Calculated properties

Crystal; Symmetry; Case; Functional; Lowest zone-center optical phonon frequency (negative if imaginary) [cm^-1]
ordered SnS0.5Se0.5; R-3m; -3% biaxial strain in the (10-10) plane; PET-OMAD-S (machine-learned potential); -31.36
C1 Fe2 Te1; Pmc2_1; -; PET-OMat-S (machine-learned potential); 61.94
ordered Zn0.5Cd0.5Te; P-4m2; +3.6% biaxial strain in the (001) plane, other dimensions held; PET-OMat-S (machine-learned potential); 47.03
Li2SnGa2As; P3m1; -; PET-OMAD-S (machine-learned potential); 68.93